DFT results

At the DFT (r2SCAN) level, a Ga atom (neighbours O at 1.88, 1.94, 2.00 and 2.04 Å; H at 1.59 Å; nearest metal Zn at 3.06 Å; 1.59 Å from the defect) at an O vacancy holding one H (charge 0; as H on metal; the missing O was bonded to 2 Ga and 1 Zn; nearest metals Ga at 1.8 Å, Ga at 2.0 Å, Zn at 2.3 Å, In at 3.4 Å and In at 3.9 Å) in low-density amorphous structure of InGaZnO₄ at 5.24 grams per cubic centimetre (remark: a learned potential made the glass; it may ionize in a larger cell; this form is never the stable one in HSE06) shows an atomic s spin population ρs in the PAW sphere of 0.015 electrons, a p-orbital spin population in the atom's PAW sphere of 0.019 electrons and a local d spin magnetization in the PAW sphere of 0.003 electrons.